DFT results

[r2SCAN] Ga10 La2 Ni1 (I4/mmm): imaginary dielectric function ε_2 (interband only) at 0.5 eV = 100, imaginary dielectric function ε_2 (interband only) at 0.75 eV = 55, imaginary dielectric function ε_2 (interband only) at 1 eV = 30, imaginary dielectric function ε_2 (interband only) at 1.25 eV = 30, imaginary dielectric function ε_2 (interband only) at 1.5 eV = 33, imaginary dielectric function ε_2 (interband only) at 2 eV = 32
[r2SCAN] Nb4 Ru1 Ta4 (I4/mmm): imaginary dielectric function ε_2 (interband only) at 3 eV = 18, imaginary dielectric function ε_2 (interband only) at 5 eV = 17
[r2SCAN] Ni2TaAl (Fm-3m): imaginary dielectric function ε_2 (interband only) at 0.5 eV = 31, imaginary dielectric function ε_2 (interband only) at 0.75 eV = 34, imaginary dielectric function ε_2 (interband only) at 1 eV = 29, imaginary dielectric function ε_2 (interband only) at 1.25 eV = 22, imaginary dielectric function ε_2 (interband only) at 1.5 eV = 12, imaginary dielectric function ε_2 (interband only) at 2 eV = 13
[r2SCAN] CaIr4Zn8 (I4/mmm): imaginary dielectric function ε_2 (interband only) at 0.5 eV = 49, imaginary dielectric function ε_2 (interband only) at 0.75 eV = 26, imaginary dielectric function ε_2 (interband only) at 1 eV = 16, imaginary dielectric function ε_2 (interband only) at 1.25 eV = 13, imaginary dielectric function ε_2 (interband only) at 1.5 eV = 9.1, imaginary dielectric function ε_2 (interband only) at 2 eV = 7.3
[r²SCAN+rVV10] Ge1 Se3 Sn1 (P-31m): imaginary dielectric function ε_2 (interband only) at 3 eV = 10, imaginary dielectric function ε_2 (interband only) at 5 eV = 12
[r2SCAN] Nb1 Re1 (Pm-3m): imaginary dielectric function ε_2 (interband only) at 3 eV = 25, imaginary dielectric function ε_2 (interband only) at 5 eV = 23
[r2SCAN] C3 S1 Se4 Y8 (R-3m): imaginary dielectric function ε_2 (interband only) at 3 eV = 3.8, imaginary dielectric function ε_2 (interband only) at 5 eV = 7.1
[r2SCAN] Cu1 Pd4 Sc5 (P4/mmm): imaginary dielectric function ε_2 (interband only) at 3 eV = 4.8, imaginary dielectric function ε_2 (interband only) at 5 eV = 13
[r2SCAN] B1 Ge1 Rh3 (P4/mbm): imaginary dielectric function ε_2 (interband only) at 0.5 eV = 35, imaginary dielectric function ε_2 (interband only) at 0.75 eV = 39, imaginary dielectric function ε_2 (interband only) at 1 eV = 34, imaginary dielectric function ε_2 (interband only) at 1.25 eV = 24, imaginary dielectric function ε_2 (interband only) at 1.5 eV = 31, imaginary dielectric function ε_2 (interband only) at 2 eV = 23
[r2SCAN] Au1 Ge1 Sc1 (P6_3mc): imaginary dielectric function ε_2 (interband only) at 3 eV = 18, imaginary dielectric function ε_2 (interband only) at 5 eV = 10
[r2SCAN] Co2 Pd1 Ta1 (P4/mmm): imaginary dielectric function ε_2 (interband only) at 3 eV = 29, imaginary dielectric function ε_2 (interband only) at 5 eV = 8.2
[r²SCAN+rVV10] Bi2 Mg1 (Cmcm): imaginary dielectric function ε_2 (interband only) at 0.5 eV = 72, imaginary dielectric function ε_2 (interband only) at 0.75 eV = 50, imaginary dielectric function ε_2 (interband only) at 1 eV = 53, imaginary dielectric function ε_2 (interband only) at 1.25 eV = 44, imaginary dielectric function ε_2 (interband only) at 1.5 eV = 25, imaginary dielectric function ε_2 (interband only) at 2 eV = 18
[r2SCAN] Ca2La2Rh3 (R-3m): imaginary dielectric function ε_2 (interband only) at 3 eV = 10, imaginary dielectric function ε_2 (interband only) at 5 eV = 8.7
[r2SCAN] Bi1 Hf1 (P2_13): imaginary dielectric function ε_2 (interband only) at 0.5 eV = 27, imaginary dielectric function ε_2 (interband only) at 0.75 eV = 20, imaginary dielectric function ε_2 (interband only) at 1 eV = 19, imaginary dielectric function ε_2 (interband only) at 1.25 eV = 22, imaginary dielectric function ε_2 (interband only) at 1.5 eV = 21, imaginary dielectric function ε_2 (interband only) at 2 eV = 19
[r2SCAN] Ru2 Sn7 Sr3 (Cmmm): imaginary dielectric function ε_2 (interband only) at 3 eV = 12, imaginary dielectric function ε_2 (interband only) at 5 eV = 6.9
[r2SCAN] Co1 Mn1 Si2 Zr1 (I-4m2): imaginary dielectric function ε_2 (interband only) at 0.5 eV = 38, imaginary dielectric function ε_2 (interband only) at 0.75 eV = 25, imaginary dielectric function ε_2 (interband only) at 1 eV = 23, imaginary dielectric function ε_2 (interband only) at 1.25 eV = 19, imaginary dielectric function ε_2 (interband only) at 1.5 eV = 23, imaginary dielectric function ε_2 (interband only) at 2 eV = 22